Calculated properties

r2SCAN run on Si dangling bond (backed by three O) with As in place of the Si near the interface of SiO2 on Si0.75Ge0.25(001) strained to Si, 3.6 Å into the a-SiO2 from interface 2 (remark: one site in one model; shallow levels aren't counted) finished: q (E_VBM ≤ E_F ≤ E_CBM, Si0.75Ge0.25) = 0.00 e
HSE06 run on Hf on Si's site near the interface of pseudomorphic Si0.75Ge0.25 on Si(001), 2.1 Å deep in Si0.75Ge0.25, measured from interface 1, 4-fold coordinated by Si (remark: one site in one model; shallow levels aren't counted) finished: q (E_VBM ≤ E_F ≤ E_CBM, Si0.75Ge0.25) = 0.00 e